DFT results

PtF6 + CH3CH2OH → Pt(CH3CH2O)F5 + HF (gas-phase protonolysis) was studied in transition-state theory with Eckart tunneling on r²SCAN-D4//ωB97X-D3(BJ) (remark: the same calculation in ωB97M-V missed its lab check on rates; in ωB97M-V at 300 °C it's limited by collisions, so only an upper bound; overstated, as the saddle lies below the reactants; strong spin-orbit coupling is left out), where its log10 of the high-pressure-limit rate constant (cm³ molecule⁻¹ s⁻¹) at 100 °C equals -12.3, its log10 of the high-pressure-limit rate constant (cm³ molecule⁻¹ s⁻¹) at 200 °C equals -12.3, its log10 of the high-pressure-limit rate constant (cm³ molecule⁻¹ s⁻¹) at 300 °C equals -12.3 and its log10 of the high-pressure-limit rate constant (cm³ molecule⁻¹ s⁻¹) at 400 °C equals -12.3.
Ti(CH3O)3F + CH3OH → Ti(CH3O)4 + HF (gas-phase protonolysis) was studied in transition-state theory with Eckart tunneling on PW6B95-D3(BJ)//ωB97X-D3(BJ) (remark: the same calculation in ωB97M-V missed its lab check on rates), where its log10 of the high-pressure-limit rate constant (cm³ molecule⁻¹ s⁻¹) at 100 °C equals -18.3, its log10 of the high-pressure-limit rate constant (cm³ molecule⁻¹ s⁻¹) at 200 °C equals -17.5, its log10 of the high-pressure-limit rate constant (cm³ molecule⁻¹ s⁻¹) at 300 °C equals -17.0 and its log10 of the high-pressure-limit rate constant (cm³ molecule⁻¹ s⁻¹) at 400 °C equals -16.5.
Within transition-state theory with Eckart tunneling on r²SCAN-D4//ωB97X-D3(BJ), WO2Cl2 + HBr → WO2BrCl + HCl (gas-phase protonolysis) (remark: the same calculation in ωB97M-V missed its lab check on rates) is found to have a log10 of the high-pressure-limit rate constant (cm³ molecule⁻¹ s⁻¹) at 100 °C of -19.3, a log10 of the high-pressure-limit rate constant (cm³ molecule⁻¹ s⁻¹) at 200 °C of -18.1, a log10 of the high-pressure-limit rate constant (cm³ molecule⁻¹ s⁻¹) at 300 °C of -17.2 and a log10 of the high-pressure-limit rate constant (cm³ molecule⁻¹ s⁻¹) at 400 °C of -16.6.
Within transition-state theory with Eckart tunneling on PBE0-D3(BJ)//ωB97X-D3(BJ), the gas-phase reaction Ir(Me-amd)(CO)2 + CH3 → Ir(CH3NC(CH3)NCH2)(CO)2 + CH4 (Me-amd: N,N'-dimethylacetamidinate) (remark: not checked against measurements) is found to have a log10 of the high-pressure-limit rate constant (cm³ molecule⁻¹ s⁻¹) at 100 °C of -14.9, a log10 of the high-pressure-limit rate constant (cm³ molecule⁻¹ s⁻¹) at 200 °C of -14.6, a log10 of the high-pressure-limit rate constant (cm³ molecule⁻¹ s⁻¹) at 300 °C of -14.3 and a log10 of the high-pressure-limit rate constant (cm³ molecule⁻¹ s⁻¹) at 400 °C of -14.1.
Within transition-state theory with Eckart tunneling on r²SCAN-D4//ωB97X-D3(BJ), the gas-phase silylation Cu(iPr-amd) + Si2Cl6 → Cu(SiCl3) + SiCl3N(C(CH3)(NCH(CH3)2))(CH(CH3)2) (iPr-amd: N,N'-diisopropylacetamidinate) (remark: not checked against measurements; in ωB97M-V at 300 °C it's limited by collisions, so only an upper bound; overstated, as the saddle lies below the reactants; the pair may be trapped as a complex) is found to have a log10 of the high-pressure-limit rate constant (cm³ molecule⁻¹ s⁻¹) at 100 °C of -9.7, a log10 of the high-pressure-limit rate constant (cm³ molecule⁻¹ s⁻¹) at 200 °C of -9.6, a log10 of the high-pressure-limit rate constant (cm³ molecule⁻¹ s⁻¹) at 300 °C of -9.6 and a log10 of the high-pressure-limit rate constant (cm³ molecule⁻¹ s⁻¹) at 400 °C of -9.6.
the gas-phase protolysis ZrCl4 + CH3C(O)OH → Zr(CH3C(O)O)Cl3 + HCl was studied in transition-state theory with Eckart tunneling on PBE0-D3(BJ)//ωB97X-D3(BJ) (remark: the same calculation in ωB97M-V missed its lab check on rates), where its log10 of the high-pressure-limit rate constant (cm³ molecule⁻¹ s⁻¹) at 100 °C equals -14.9, its log10 of the high-pressure-limit rate constant (cm³ molecule⁻¹ s⁻¹) at 200 °C equals -14.8, its log10 of the high-pressure-limit rate constant (cm³ molecule⁻¹ s⁻¹) at 300 °C equals -14.7 and its log10 of the high-pressure-limit rate constant (cm³ molecule⁻¹ s⁻¹) at 400 °C equals -14.6.
Within transition-state theory with Eckart tunneling on r²SCAN-D4//ωB97X-D3(BJ), the gas-phase reaction of cobalt acetylacetonate, Co(acac)2, with NH2 to form Co(CH3C(O)CHC(CH2)O)(acac) and NH3 (acac: acetylacetonate) (remark: not checked against measurements) is found to have a log10 of the high-pressure-limit rate constant (cm³ molecule⁻¹ s⁻¹) at 100 °C of -13.2, a log10 of the high-pressure-limit rate constant (cm³ molecule⁻¹ s⁻¹) at 200 °C of -13.1, a log10 of the high-pressure-limit rate constant (cm³ molecule⁻¹ s⁻¹) at 300 °C of -13.1 and a log10 of the high-pressure-limit rate constant (cm³ molecule⁻¹ s⁻¹) at 400 °C of -13.0.
the gas-phase abstraction Sc(Me-amd)3 + H → Sc(CH3NC(CH3)NCH2)(Me-amd)2 + H2 (Me-amd: N,N'-dimethylacetamidinate) was studied in transition-state theory with Eckart tunneling on PW6B95-D3(BJ)//ωB97X-D3(BJ) (remark: not checked against measurements), where its log10 of the high-pressure-limit rate constant (cm³ molecule⁻¹ s⁻¹) at 100 °C equals -10.3, its log10 of the high-pressure-limit rate constant (cm³ molecule⁻¹ s⁻¹) at 200 °C equals -10.3, its log10 of the high-pressure-limit rate constant (cm³ molecule⁻¹ s⁻¹) at 300 °C equals -10.3 and its log10 of the high-pressure-limit rate constant (cm³ molecule⁻¹ s⁻¹) at 400 °C equals -10.2.
Within transition-state theory with Eckart tunneling on PW6B95-D3(BJ)//ωB97X-D3(BJ), the gas-phase protolysis Rh(EtCp)(cod) + HCl → Rh(cod)Cl + EtCpH (EtCpH: 1-ethylcyclopentadiene, cod: 1,5-cyclooctadiene) (remark: the same calculation in ωB97M-V missed its lab check on rates) is found to have a log10 of the high-pressure-limit rate constant (cm³ molecule⁻¹ s⁻¹) at 100 °C of -22.9, a log10 of the high-pressure-limit rate constant (cm³ molecule⁻¹ s⁻¹) at 200 °C of -20.9, a log10 of the high-pressure-limit rate constant (cm³ molecule⁻¹ s⁻¹) at 300 °C of -19.6 and a log10 of the high-pressure-limit rate constant (cm³ molecule⁻¹ s⁻¹) at 400 °C of -18.7.
the bimolecular gas-phase exchange GaF3 + SiCl(CH3)3 → GaClF2 + SiF(CH3)3 was studied in transition-state theory with Eckart tunneling on r²SCAN-D4//ωB97X-D3(BJ) (remark: not checked against measurements; overstated, as the saddle lies below the reactants), where its log10 of the high-pressure-limit rate constant (cm³ molecule⁻¹ s⁻¹) at 100 °C equals -10.0, its log10 of the high-pressure-limit rate constant (cm³ molecule⁻¹ s⁻¹) at 200 °C equals -10.8, its log10 of the high-pressure-limit rate constant (cm³ molecule⁻¹ s⁻¹) at 300 °C equals -11.5 and its log10 of the high-pressure-limit rate constant (cm³ molecule⁻¹ s⁻¹) at 400 °C equals -11.9.
the gas-phase oxidative addition Pt(acac)2 + CH4 → PtH(acac)2(CH3) (acac: acetylacetonate) was studied in transition-state theory with Eckart tunneling on r²SCAN-D4//ωB97X-D3(BJ) (remark: the same calculation in ωB97M-V missed its lab check on rates; may be far slower at low pressure), where its log10 of the high-pressure-limit rate constant (cm³ molecule⁻¹ s⁻¹) at 100 °C equals -33.8, its log10 of the high-pressure-limit rate constant (cm³ molecule⁻¹ s⁻¹) at 200 °C equals -29.0, its log10 of the high-pressure-limit rate constant (cm³ molecule⁻¹ s⁻¹) at 300 °C equals -25.9 and its log10 of the high-pressure-limit rate constant (cm³ molecule⁻¹ s⁻¹) at 400 °C equals -23.7.
Within transition-state theory with Eckart tunneling on PW6B95-D3(BJ)//ωB97X-D3(BJ), O + Si(CH3)4 → OH + Si(CH2)(CH3)3 (abstraction, gas phase) is found to have a log10 of the high-pressure-limit rate constant (cm³ molecule⁻¹ s⁻¹) at 100 °C of -11.9, a log10 of the high-pressure-limit rate constant (cm³ molecule⁻¹ s⁻¹) at 200 °C of -11.8, a log10 of the high-pressure-limit rate constant (cm³ molecule⁻¹ s⁻¹) at 300 °C of -11.6 and a log10 of the high-pressure-limit rate constant (cm³ molecule⁻¹ s⁻¹) at 400 °C of -11.5.